Computed values

Formula; System; Theory; Remark; Result
SiOCN glass (H atomic fraction 11%, model stoichiometry Si₄₀O₄₀N₁₈C₁₀H₁₄); one Xe atom, at one cell's lowest site, centred 2.82 Å from the nearest atom of the undisturbed glass, closest contact Xe to H 2.84 Å, at rest; r²SCAN+rVV10; the glass is a bond-switching model; "atoms-in-molecules (AIM) charge on xenon 0.04 e; maximum atomic displacement of the glass 0.10 Å; glass deformation energy E_def 0.03 eV"
dried a-SiO₂ with strained, exposed Si atoms and 1.4 free OH groups per nm²; "Xe atom (in FXe; bonded to F, and to O of the surface) of reacted XeF2 (split into FXe (on O) and F (on Si)), coverage 0.69 per nm²"; r²SCAN on r²SCAN+rVV10 geometries; "one small patch, and a learned potential made the glass; the surface is metastable, as it has a lower form; other products may be lower"; atoms-in-molecules (AIM) charge on Xe in the ground state 1.14 e
4H-SiC(0001) surface with each topmost Si atom capped by one H atom; Xe atom (no bond to the surface) of reacted XeF2 (split into Xe (with no bond to the surface), HF (with H from the slab, with no bond to the surface) and F (on Si)), coverage 1.02 per nm²; r²SCAN on r²SCAN+rVV10 geometries; other products may be lower; "atoms-in-molecules (AIM) charge on Xe in the ground state 0.01 e; final-state partial charge on Xe from Bader analysis, including the charge of the core hole 0.98 e; screening electrons gained by the adsorbate with the core hole (Bader count, which overstates charge transfer) 0.05"
low-k organosilicate glass (SiCOH) with a 1:1 CH3:Si ratio (Si₂₂C₂₂O₃₃H₆₆ supercell); one Xe atom, at one cell's lowest site, centred 1.97 Å from the nearest atom of the undisturbed glass, closest contact Xe to H 3.03 Å, at rest; r²SCAN+rVV10; the glass is a bond-switching model; "atoms-in-molecules (AIM) charge on xenon 0.03 e; maximum atomic displacement of the glass 2.29 Å; glass deformation energy E_def 0.09 eV"
organosilicate glass (SiCOH) with CH3/Si = 1/3 (Si₃₀C₁₀O₅₅H₃₀ model); one Xe atom, at one cell's bottleneck, centred 1.43 Å from the nearest atom of the undisturbed glass, closest contact Xe to H 2.93 Å, at the transition state; r²SCAN+rVV10; "the glass is a bond-switching model; the top is approximate, as no saddle converged"; "atoms-in-molecules (AIM) charge on xenon 0.03 e; maximum atomic displacement of the glass 1.70 Å; glass deformation energy E_def 0.29 eV"
bare (001) surface of C54-TiSi₂; Xe atom (bonded to Ti of the surface) of reacted XeF2 (split into Xe (on Ti) and 2 × F (on Ti)), coverage 0.64 per nm²; r²SCAN on r²SCAN+rVV10 geometries; "the thin slab distorts; the surface is metastable, as it has a lower form; other products may be lower"; "atoms-in-molecules (AIM) charge on Xe in the ground state 0.02 e; final-state partial charge on Xe from Bader analysis, including the charge of the core hole 0.81 e; screening electrons gained by the adsorbate with the core hole (Bader count, which overstates charge transfer) 0.25"
unpassivated silicon (100) in the p(2×2) tilted-dimer structure; Xe atom (no bond to the surface) of reacted XeF2 (split into Xe (with no bond to the surface) and 2 × F (on Si)), coverage 0.85 per nm²; r²SCAN on r²SCAN+rVV10 geometries; other products may be lower; "atoms-in-molecules (AIM) charge on Xe in the ground state 0.04 e; final-state partial charge on Xe from Bader analysis, including the charge of the core hole 0.92 e; screening electrons gained by the adsorbate with the core hole (Bader count, which overstates charge transfer) 0.12"
porous low-k organosilicate glass (SiCOH) with two methyl groups per three Si atoms (simulated as Si₂₇C₁₈O₄₅H₅₄); one Xe atom, at one cell's lowest site, centred 3.23 Å from the nearest atom of the undisturbed glass, closest contact Xe to H 3.27 Å, at rest; r²SCAN+rVV10; the glass is a bond-switching model; "atoms-in-molecules (AIM) charge on xenon 0.02 e; maximum atomic displacement of the glass 0.09 Å; glass deformation energy E_def 0.00 eV"